First-principles data

hydrogen interstitial close to the amorphous La$_2$O$_3$/amorphous SiO$_2$ interface, z = 3.0 Å into a-La$_2$O$_3$ (z = 0 at interface 2), bonding neighbors: q = +1, 1 La + 1 O, and q = -1, 3 La; DFT-r2SCAN (remark: one site in one model; one charge is only metastable; the H stays a proton, with its electrons on the stack's own atoms; not converged with the cell's size; its depth differs with its charge; the same calculation in HSE06 missed its lab check); trap energy E$_T$ − E$_V$ for the +1/0 transition, with respect to the a-La$_2$O$_3$ valence band 4.14 eV